HfP2 (space group P4/nmm) by r²SCAN => color coordinate L* 80, a* -6, CIELAB b* 3, C*_ab 6
C14H7N4O12Rb (space group P-1) by r2SCAN+rVV10 shifted to the HSE06 gap => lowest photon energy with direct absorption coefficient α_dir ≥ 1 μm⁻¹ 3.69 eV, computed absorption onset relative to the band gap 0.10 eV, lowest photon energy with direct absorption coefficient α_dir ≥ 10 μm⁻¹ 4.56 eV, 589 nm absorption coefficient due to k-conserving transitions 0.00 per μm, ideal PCE at 0.5 μm absorber thickness (direct transitions only) 0.5 %
Ac2CoPuO8 (space group P-1) by r2SCAN+U => E_f -2.73 eV atom⁻¹
Fe4TaSc (space group F-43m) by r²SCAN => absolute value of the spin moment μ_S at the Sc site (SOC included) 0.47 Bohr magnetons, absolute value of the spin moment μ_S at the Ta site (SOC included) 0.86 Bohr magnetons, absolute value of the spin moment μ_S at the Fe site (SOC included) 2.43 Bohr magnetons, total spin magnetic moment with spin-orbit coupling 7.26 μB per formula unit
Ga5Zn2La (space group Immm) by r²SCAN => bare intraband plasma frequency ħω_p 5.53 eV, minimum unscreened plasma energy over polarizations 4.07 eV, lowest plasmon frequency 13.06 eV, Q_LSP (−ε′/ε″) at 633 nm 0.61, solar absorptance α_s (opaque) 27 %, fraction of daylight transmitted by a 10-nm-thick film 13 %
IrMnBa2O6 (space group Fm-3m) by r2SCAN+U => O 2p orbital occupancy per atom 5.1, occupied O 2p band center relative to the valence band maximum -3.37 eV
TlPr2 (space group Pmmn) by r²SCAN => shear modulus 20.0 GPa, modulus of elasticity 52.8 GPa, Poisson ratio 0.32, D_calc 8.44 g/cm3, bulk modulus under hydrostatic loading 47.8 GPa, elastic anisotropy (universal index) 0.65
CaTa2O21P6 (space group C2/m) by r²SCAN => cell volume per atom 14.6 Å^3/atom
TbRh4B4 (space group P42/nmc) by r²SCAN => Tb 5d orbital occupancy per atom 2.0, band center ε_5d − E_F of occupied Tb states -3.60 eV, Rh 4d orbital occupancy per atom 8.1, band center ε_4d − E_F of occupied Rh states -3.57 eV, B 2p orbital occupancy per atom 2.4, band center ε_2p − E_F of occupied B states -4.74 eV
UAuRbSeS2 (space group Cmcm) by r2SCAN+rVV10 => mean Bader charge on rubidium atoms 0.82 e, mean Bader charge on gold atoms -0.08 e, mean Bader charge on uranium atoms 2.04 e, mean Bader charge on selenium atoms -0.84 e, mean Bader charge on sulfur atoms -0.97 e
Ti2FrBr7 (space group P2_1/m) by r2SCAN+U+rVV10 shifted to the HSE06 gap => computed absorption onset relative to the band gap 0.03 eV, lowest photon energy with direct absorption coefficient α_dir ≥ 10 μm⁻¹ 3.82 eV, 589 nm absorption coefficient due to k-conserving transitions 0.00 per μm, ideal PCE at 0.5 μm absorber thickness (direct transitions only) 5.1 %
Ni2Ca2Sr (space group C2/c) by r²SCAN => nearest-neighbour Ni–Ni distance 2.32 angstrom, d_NN(Ca–Ni) 2.81 angstrom, d_NN(Sr–Ni) 3.21 angstrom